Q: What does DFT (r2SCAN) give for orthorhombic Sc2Fe3Ga4 intermetallic in Fmmm?
A: The net moment is 0.57 μB/atom.

Q: What does r2SCAN+U give for rhombohedral tantalum vanadium fluoride (TaVF6) in R-3m?
A: The gap slope with pressure is 13.6 meV/GPa, the calculated gap slope with log volume is -1.06 eV, the calculated least direct gap slope with log volume is -1.81 eV, the log moment slope with log volume is 0.23 and the hydrostatic bulk modulus is 78.3 GPa.

Task: estimate the DFT (r2SCAN) result for Rb2Ca(CO3)2 in R-3m.
Answer: mean electron mass 0.87 m_e

Task: estimate the r2SCAN+rVV10 result for monoclinic thallium calcium plutonium telluride (Tl3CaPu2Te6) in C2/m.
Answer: net moment 0.00 μB/atom

Q: What does DFT (r2SCAN) give for MgSi in P21/m?
A: The volume is 18.9 Å³/atom.

Q: What does DFT (r2SCAN) give for tetragonal TiNi2Zn intermetallic in P4/mmm?
A: The reflectance (450 nm) is 47 %, the reflectance (550 nm) is 48 %, the reflectance (633 nm) is 48 % and the reflectance (650 nm) is 49 %.

Q: What does DFT (r2SCAN) give for rhombohedral NiRu2PtAl4 intermetallic in R-3m?
A: The field gradient Vzz (Ni) is -0.07 ×10²¹ V/m², the field gradient's asymmetry (Ni) is 0.00, the quadrupole coupling size (Ni) is 0.258 MHz, the highest NQR line (Ni) is 0.129 MHz, the field gradient Vzz (Ru) is 0.12 ×10²¹ V/m² and the field gradient's asymmetry (Ru) is 0.00.

Task: estimate the r2SCAN+U+rVV10 result for monoclinic cesium manganese indium chloride (CsMnInCl4) in P2_1/m.
Answer: energy above hull 65 meV/atom and density 3.46 g/cm³

Q: What does DFT (r2SCAN) give for tetragonal NiPd2Zn4 intermetallic in I4/mmm?
A: The electrons per atom (filled shells, Ni 3d) is 9.1, the band centre from the Fermi level (filled shells, Ni 3d) is -1.80 eV, the electrons per atom (filled shells, Pd 4d) is 9.6, the band centre from the Fermi level (filled shells, Pd 4d) is -3.31 eV, the electrons per atom (filled shells, Zn 3d) is 10 and the band centre from the Fermi level (filled shells, Zn 3d) is -7.35 eV.

Task: estimate the r2SCAN+rVV10 result for monoclinic C13H7Cl2F4Hg2NO2 in P2_1.
Answer: electrons per atom (filled shells, C 2p) 2.7, band centre from the valence band top (filled shells, C 2p) -4.57 eV, electrons per atom (filled shells, O 2p) 4.4, band centre from the valence band top (filled shells, O 2p) -3.33 eV, electrons per atom (filled shells, Cl 3p) 5.6 and band centre from the valence band top (filled shells, Cl 3p) -1.76 eV

Task: estimate the DFT (r2SCAN) result for tetragonal Sr2ScPd3Sn4 intermetallic in P-4m2.
Answer: calculated band gap with spin-orbit coupling 0.00 eV

Q: What does r2SCAN with spin–orbit coupling give for triclinic Ag2Te4O11 in P-1?
A: The valence spin splitting is 0.00 meV, the valence spin splitting coefficient α is 0.00 eV Å, the conduction spin splitting is 0.00 meV and the conduction spin splitting coefficient α is 0.00 eV Å.

Q: What does r2SCAN shifted to the HSE06 gap give for GaTc3O12 in R3c?
A: The onset of direct absorption at 1 per μm is 4.80 eV, the calculated onset above band gap is 0.02 eV, the onset of direct absorption at 10 per μm is 4.87 eV, the direct absorption at 589 nm is 0.00 per μm and the efficiency of an ideal solar cell 0.5 μm thick by direct absorption is 0.0 %.

Task: estimate the DFT (r2SCAN) result for hexagonal VCu2 intermetallic in P6/mmm.
Answer: wavelength (dip in reflectance) 520 nm and reflectance (dip in reflectance) 59 %

Task: estimate the DFT (r2SCAN) result for tetragonal SrPd2Zn9 intermetallic in I4_1/amd.
Answer: unscreened plasma energy of free electrons 3.84 eV, least unscreened plasma energy over polarisations 3.75 eV, lowest plasmon 11.81 eV, plasmonic quality −ε1/ε2 at 633 nm 0.84, sunlight absorbed by an opaque piece 27 % and daylight through a 10 nm film 27 %

Q: What does DFT (r2SCAN) give for orthorhombic Ba2Au3Zn5 intermetallic in Ibam?
A: The states at the Fermi level per eV per atom of its element (Ba 5d) is 0.82, the states at the Fermi level per eV per atom of its element (Au 5d) is 0.047 and the states at the Fermi level per eV per atom of its element (Zn 3d) is 0.005.